DFT results

According to the study of a defect (r2SCAN, against HSE06's band edges), interstitial Ag in CuGaOS (space group P21/c) has a defect formation energy E$_{f}$ (E$_{F}$ at midgap, most favorable chemical potentials) of 1.05 eV and a formation energy of the interstitial with the Fermi level at midgap, referenced to the pure element of 1.05 eV. At the the study of a defect (r2SCAN+rVV10, against HSE06's band edges) level, a Li-for-Zn substitution (LiZn) in ordered Hg$_{0.25}$Zn$_{0.75}$Se (space group Pmn2$_{1}$) shows a defect formation energy E$_{f}$ (E$_{F}$ at midgap, most favorable chemical potentials) of 0.06 eV. At the the study of a defect (r2SCAN, against HSE06's band edges, with one trapped carrier's self-interaction removed) level, interstitial F in Zn2SiO4 (space group I-42d) shows a defect formation energy E$_{f}$ (E$_{F}$ at midgap, most favorable chemical potentials) of 1.58 eV and a formation energy of the interstitial with the Fermi level at midgap, referenced to the pure element of -1.19 eV. According to the study of a defect (r2SCAN, against HSE06's band edges), Cr on Al's site in zinc-blende AlP (space group F-43m) has a defect formation energy E$_{f}$ (E$_{F}$ at midgap, most favorable chemical potentials) of 1.63 eV. According to the study of a defect (r2SCAN, against HSE06's band edges, with one trapped carrier's self-interaction removed), Li at an interstitial site (Li$_{i}$) in Mg$_{2}$AsN$_{3}$ (space group Cmc2$_{1}$) has a defect formation energy E$_{f}$ (E$_{F}$ at midgap, most favorable chemical potentials) of 1.55 eV and a formation energy of the interstitial with the Fermi level at midgap, referenced to the pure element of 0.25 eV. According to the study of a defect (r2SCAN+rVV10, against HSE06's band edges), Li at an interstitial site (Li$_{i}$) in Zn$_{2}$CdMgSe$_{4}$ (space group I$\bar{4}$2m) has a defect formation energy E$_{f}$ (E$_{F}$ at midgap, most favorable chemical potentials) of 0.09 eV and a formation energy of the interstitial with the Fermi level at midgap, referenced to the pure element of -1.31 eV. According to the study of a defect (r2SCAN+rVV10, against HSE06's band edges), Fe at an interstitial site (Fe$_{i}$) in ordered Bi$_{2}$Se$_{0.5}$S$_{2.5}$ (space group C2/m) has a defect formation energy E$_{f}$ (E$_{F}$ at midgap, most favorable chemical potentials) of -1.77 eV and a formation energy of the interstitial with the Fermi level at midgap, referenced to the pure element of -2.08 eV. At the the study of a defect (r2SCAN, against HSE06's band edges) level, Ga on Si's site in Ir3Si5 (space group P21/c) shows a defect formation energy E$_{f}$ (E$_{F}$ at midgap, most favorable chemical potentials) of -0.15 eV. According to the study of a defect (r2SCAN+rVV10, against HSE06's band edges), a Br-for-S substitution (BrS) in lead monosulfide (PbS) (space group Pnma) has a defect formation energy E$_{f}$ (E$_{F}$ at midgap, most favorable chemical potentials) of -0.17 eV. According to the study of a defect (r2SCAN, against HSE06's band edges), Fe at an interstitial site (Fe$_{i}$) in ordered Sn$_{0.5}$Ge$_{0.5}$O$_{2}$ (space group Cmmm) has a defect formation energy E$_{f}$ (E$_{F}$ at midgap, most favorable chemical potentials) of 0.58 eV and a formation energy of the interstitial with the Fermi level at midgap, referenced to the pure element of 0.39 eV. According to the study of a defect (r2SCAN+rVV10, against HSE06's band edges), a Ge-for-Se substitution (GeSe) in In$_{2}$Ag$_{2}$Se$_{3}$S (space group C2) has a defect formation energy E$_{f}$ (E$_{F}$ at midgap, most favorable chemical potentials) of 2.84 eV. At the the study of a defect (r2SCAN+rVV10, against HSE06's band edges) level, Zn at an interstitial site (Zn$_{i}$) in GaAgTeSe (space group I2$_{1}$2$_{1}$2$_{1}$) shows a defect formation energy E$_{f}$ (E$_{F}$ at midgap, most favorable chemical potentials) of 2.27 eV and a formation energy of the interstitial with the Fermi level at midgap, referenced to the pure element of 1.09 eV. At the the study of a defect (r2SCAN, against HSE06's band edges) level, Be at an interstitial site (Be$_{i}$) in AlGa$_{2}$InO$_{6}$ (space group C2/c) shows a defect formation energy E$_{f}$ (E$_{F}$ at midgap, most favorable chemical potentials) of -0.38 eV and a formation energy of the interstitial with the Fermi level at midgap, referenced to the pure element of -3.38 eV. At the the study of a defect (r2SCAN+rVV10, against HSE06's band edges, with one trapped carrier's self-interaction removed) level, a Na-for-Mg substitution (NaMg) in ordered Mg$_{0.5}$Zn$_{0.5}$Se (space group P$\bar{4}$m2) shows a defect formation energy E$_{f}$ (E$_{F}$ at midgap, most favorable chemical potentials) of 0.54 eV. According to the study of a defect (r2SCAN, against HSE06's band edges), Mg at an interstitial site (Mg$_{i}$) in platinous sulfide (PtS) (space group P4$_{2}$/m) has a defect formation energy E$_{f}$ (E$_{F}$ at midgap, most favorable chemical potentials) of 2.19 eV and a formation energy of the interstitial with the Fermi level at midgap, referenced to the pure element of -0.20 eV. According to the study of a defect (r2SCAN, against HSE06's band edges), Zn at an interstitial site (Zn$_{i}$) in MgCa$_{3}$O$_{4}$ (space group Cmmm) has a defect formation energy E$_{f}$ (E$_{F}$ at midgap, most favorable chemical potentials) of 2.69 eV and a formation energy of the interstitial with the Fermi level at midgap, referenced to the pure element of 2.69 eV.